First-principles data

| crystal | symmetry | theory | undoped Seebeck coefficient (300 K) [μV/K] | undoped Seebeck coefficient (600 K) [μV/K] | undoped Seebeck coefficient (900 K) [μV/K] |
|---|---|---|---|---|---|
| Pb3 Sn1 Te4 | Pm-3m, no. 221 | HSE06+SOC | 6 | -35 | -39 |